crystal & symmetry & case & theory & remark & result \\
\hline
Pb3ZrTi2O9 & Pm & - & DFT-PBEsol & doubtful & directional harmonic mean hole mass ⟨1/m$_h$*⟩⁻¹ 0.514 m0 \\
BiAsO4 & I41/a & -1% biaxial strain in the (001) plane & DFT-PBE & - & directional harmonic mean hole mass ⟨1/m$_h$*⟩⁻¹ 1.066 m0; strain-induced change in total energy 1.966 meV atom⁻¹; mean in-plane stress (negative in compression) -2.325 GPa \\
monoclinic PbMg$_5$S$_3$Se$_3$ & Cm & at p = 8 GPa & DFT-r2SCAN & - & directional harmonic mean hole mass ⟨1/m$_h$*⟩⁻¹ 0.836 m0 \\
tetragonal YGe$_2$NbO$_8$ & I$\bar{4}$ & under uniaxial strain of +2% in the [100] direction & DFT-PBEsol & doubtful & directional harmonic mean hole mass ⟨1/m$_h$*⟩⁻¹ 1.356 m0 \\
monoclinic Pb$_2$ZnO$_3$ & C2/m & - & DFT-r2SCAN & doubtful & directional harmonic mean hole mass ⟨1/m$_h$*⟩⁻¹ 1.160 m0 \\
rhombohedral Sc$_2$InAlN$_4$ & R3m & - & DFT-PBE & - & directional harmonic mean hole mass ⟨1/m$_h$*⟩⁻¹ 0.611 m0 \\
trigonal InGa$_3$TeSe$_3$ & P3m1 & -2.4% equibiaxial strain in (0001) & DFT (LDA) & - & directional harmonic mean hole mass ⟨1/m$_h$*⟩⁻¹ 0.343 m0 \\
TaNb2VO10 & Pm & +1.5% uniaxial strain along [100], other dimensions held & PBE+D3(BJ) & - & directional harmonic mean hole mass ⟨1/m$_h$*⟩⁻¹ 2.103 m0; strain-induced change in total energy 1.296 meV atom⁻¹; uniaxial normal stress (compression negative) 2.666 GPa \\
monoclinic CdHgS$_2$ & Cm & uniaxial ε_[100] = +1%, ε$_⊥$ = 0 & DFT-PBEsol & doubtful: the gap is so narrow that the bands may be inverted & directional harmonic mean hole mass ⟨1/m$_h$*⟩⁻¹ 0.100 m0 \\
rhombohedral ScInGa$_2$O$_6$ & R3 & at p = 12 GPa & DFT-PBEsol & doubtful & directional harmonic mean hole mass ⟨1/m$_h$*⟩⁻¹ 2.843 m0 \\
orthorhombic Rb$_2$Se$_5$ & P2$_1$2$_1$2$_1$ & - & PBEsol+D3(BJ) & - & directional harmonic mean hole mass ⟨1/m$_h$*⟩⁻¹ 1.445 m0 \\
SrAl2HfO6 & R32 & at 8 GPa & DFT-PBEsol & doubtful & directional harmonic mean hole mass ⟨1/m$_h$*⟩⁻¹ 1.026 m0 \\
anatase-type SnO2 & I41/amd & - & DFT-PBEsol & doubtful & directional harmonic mean hole mass ⟨1/m$_h$*⟩⁻¹ 3.832 m0 \\
Al8Se5S3 & Pm & - & optB88-vdW & - & directional harmonic mean hole mass ⟨1/m$_h$*⟩⁻¹ 0.476 m0 \\
trigonal Al$_4$Se$_3$S & P3m1 & -1.5% equibiaxial strain in (0001) & PBE+D3(BJ) & - & directional harmonic mean hole mass ⟨1/m$_h$*⟩⁻¹ 0.474 m0; strain-induced change in total energy 4.187 meV atom⁻¹; mean in-plane stress (negative in compression) -1.885 GPa \\
trigonal CaCd$_2$P$_2$ & P$\bar{3}$m1 & at p = 6 GPa & DFT-r2SCAN & - & directional harmonic mean hole mass ⟨1/m$_h$*⟩⁻¹ 0.218 m0 \\
cubic PbZrO$_3$ & - & - & DFT-PBEsol & doubtful & directional harmonic mean hole mass ⟨1/m$_h$*⟩⁻¹ 1.572 m0 \\
rhombohedral AgLiTa$_2$O$_6$ & R3 & - & optB88-vdW & doubtful & directional harmonic mean hole mass ⟨1/m$_h$*⟩⁻¹ 1.894 m0 \\
ScInAl2N4 & P3m1 & - & DFT (LDA) & - & directional harmonic mean hole mass ⟨1/m$_h$*⟩⁻¹ 0.839 m0 \\
tetragonal NaBiSn$_2$O$_6$ & P4mm & - & DFT-PBE & - & directional harmonic mean hole mass ⟨1/m$_h$*⟩⁻¹ 1.074 m0 \\
trigonal MgHg$_2$Zn$_3$Se$_6$ & P31m & - & DFT (LDA) & - & directional harmonic mean hole mass ⟨1/m$_h$*⟩⁻¹ 0.164 m0 \\
tetragonal NaNbO$_2$S & P4/mmm & - & BLYP & doubtful & directional harmonic mean hole mass ⟨1/m$_h$*⟩⁻¹ 0.411 m0 \\
monoclinic Ba$_2$ZnO$_3$ & C2/c & - & DFT-PBE & doubtful & directional harmonic mean hole mass ⟨1/m$_h$*⟩⁻¹ 1.489 m0 \\
monoclinic Ge$_4$S$_2$SeTe & Cm & - & RPBE & - & directional harmonic mean hole mass ⟨1/m$_h$*⟩⁻¹ 0.503 m0 \\
β-Li$_3$AsO$_4$ & - & under uniaxial strain of +1.2% in the [001] direction & DFT-PBEsol & - & directional harmonic mean hole mass ⟨1/m$_h$*⟩⁻¹ 2.865 m0; strain-induced change in total energy 0.456 meV atom⁻¹; uniaxial normal stress (compression negative) 1.236 GPa \\
orthorhombic BaSrHfSnO$_6$ & Pmmm & under uniaxial strain of +1.6% in the [010] direction & DFT-r2SCAN & doubtful & directional harmonic mean hole mass ⟨1/m$_h$*⟩⁻¹ 1.210 m0 \\
tetragonal MgLu$_2$TiO$_6$ & P4/mmm & - & DFT-PBEsol & doubtful & directional harmonic mean hole mass ⟨1/m$_h$*⟩⁻¹ 1.210 m0 \\
monoclinic CdAlS$_2$Cl & P2/m & at p = 4.5 GPa & PBEsol+D3(BJ) & - & directional harmonic mean hole mass ⟨1/m$_h$*⟩⁻¹ 0.994 m0 \\
orthorhombic AlB$_7$N$_8$ & Pmm2 & - & r2SCAN+D3(BJ) & doubtful & directional harmonic mean hole mass ⟨1/m$_h$*⟩⁻¹ 1.267 m0 \\
RbMnSb & P4/nmm & +3% biaxial strain in the (001) plane & DFT-PBEsol & doubtful & directional harmonic mean hole mass ⟨1/m$_h$*⟩⁻¹ 0.913 m0; strain-induced change in total energy 7.019 meV atom⁻¹ \\
Al3B5N8 & Pmm2 & at 3 GPa & DFT-r2SCAN & doubtful & directional harmonic mean hole mass ⟨1/m$_h$*⟩⁻¹ 1.249 m0 \\
trigonal Pb$_3$Zn$_3$STe$_5$ & P3m1 & - & DFT-r2SCAN & - & directional harmonic mean hole mass ⟨1/m$_h$*⟩⁻¹ 0.381 m0 \\